crystal	case	method	remark	result
α-cristobalite SiO2(101) with 4.9 single silanols per nm²	C atom (in C4H10AlO4; bonded to 2 H, O and Al) of the adsorbed product of the step O-AlMe(OiPr)* + O3 → O-Al(OiPr)(CH2-OOOH)* (earlier: AlMe2(OiPr) monomer binds at O-H and loses Me as CH4), coverage 0.61 per nm²	HSE06 ΔSCF on r²SCAN+rVV10 geometries	not checked against measurements; the product may have lower forms	core-level C 1s binding-energy shift (relative to C bonded to 3 H and Al in gaseous AlMe2(OiPr)) 1.55 eV
bare Ru(0001)	C atom (in C5H5Ru; bonded to H, 2 C and Ru; one of 5 alike) of the adsorbed product of the step RuCp2 → Ru(C5H5)* + C5H5*, coverage 0.99 per nm²	r²SCAN ΔSCF on r²SCAN+rVV10 geometries	not checked against measurements; the product may have lower forms	core-level C 1s binding-energy shift (relative to C bonded to H, 2 C and Ru in gaseous RuCp2, after adding the adsorbate-free surface's work function) -0.51 eV; initial-state part of the C 1s shift (relative to C bonded to H, 2 C and Ru in gaseous RuCp2, after adding the adsorbate-free surface's work function) 1.67 eV; final-state (screening) part of the C 1s shift (relative to C bonded to H, 2 C and Ru in gaseous RuCp2, after adding the adsorbate-free surface's work function) -2.18 eV
amorphous HfO₂ surface with OH at an areal density of 6.7 nm⁻²	C atom (bonded to H and 2 C; one of 5 alike) of intact adsorbed aniline, coverage 0.84 per nm²	HSE06 ΔSCF on r²SCAN+rVV10 geometries	not checked against measurements; one small patch, and a learned potential made the glass	core-level C 1s binding-energy shift (relative to C bonded to H and 2 C in gaseous aniline, 1.39 and 1.40 Å from its heavy neighbours) -0.37 eV
Si(100)-(2×1), with one Cl on each dimer atom	C atom (in CH3; bonded to 3 H, and to Si of the surface) of reacted GaMe3 (split into C2H6ClGa (with Cl from the slab, with no bond to the surface) and CH3 (on Si)), coverage 0.85 per nm²	HSE06 ΔSCF on r²SCAN+rVV10 geometries	not checked against measurements; other products may be lower	core-level C 1s binding-energy shift (relative to C bonded to 3 H and Ga in gaseous GaMe3) -0.21 eV
Mo(110) with half a monolayer of O adsorbed at three-fold hollows in a (2×1) pattern	C atom (in C9H17HfN2; bonded to H, 2 C and Hf; one of 5 alike) of reacted HfCp(NMe2)3 (split into C9H17HfN2 (on Mo and O) and C2H6N (on Mo)), coverage 0.89 per nm²	RPBE ΔSCF on r²SCAN+rVV10 geometries	not checked against measurements; other products may be lower	core-level C 1s binding-energy shift (relative to C bonded to H, 2 C and Hf in gaseous HfCp(NMe2)3, after adding the adsorbate-free surface's work function) -0.17 eV
amorphous Al₂O₃ surface with OH at an areal density of 7.2 nm⁻²	C atom (bonded to H, C and N; one of 2 alike) of intact adsorbed 1,3-dimethylimidazol-2-ylidene, coverage 0.90 per nm²	HSE06 ΔSCF on r²SCAN+rVV10 geometries	not checked against measurements; one small patch, and a learned potential made the glass; the surface is metastable, as it has a lower form	core-level C 1s binding-energy shift (relative to C bonded to H, C and N in gaseous IMe) 0.80 eV
bare β-Si₃N₄ (0001) surface	C atom (in CH3; bonded to 3 H, and to Si of the surface) of reacted SiMe3(NMe2) (split into C4H11NSi (on N and Si), H (on N) and CH3 (on Si)), coverage 0.67 per nm²	r²SCAN ΔSCF on r²SCAN+rVV10 geometries	not checked against measurements; the surface is metastable, as it has a lower form; other products may be lower	core-level C 1s binding-energy shift (relative to C bonded to 3 H and Si in gaseous SiMe3(NMe2)) -0.50 eV; initial-state part of the C 1s shift (relative to C bonded to 3 H and Si in gaseous SiMe3(NMe2)) 0.96 eV; final-state (screening) part of the C 1s shift (relative to C bonded to 3 H and Si in gaseous SiMe3(NMe2)) -1.46 eV
clean TiN(100) surface	C atom (bonded to F and 2 C; one of 2 alike) of intact adsorbed hexafluorobutadiene, coverage 0.86 per nm²	RPBE ΔSCF on r²SCAN+rVV10 geometries	not checked against measurements; partly dissociated, with a bond stretched by over 18%; at best metastable, as a reacted form is lower	core-level C 1s binding-energy shift (relative to C bonded to 2 C and F in gaseous C4F6, after adding the adsorbate-free surface's work function) -4.87 eV